Crystal; Symmetry; Case; Method; Surface energy [J/m2]
cubic GdNi₇O₁₂; Im3̄, #204; (211) slab; r²SCAN; 1.52
monoclinic Sr₂ZnTaO₅F; Pc, #7; (010) slab; r²SCAN; 1.10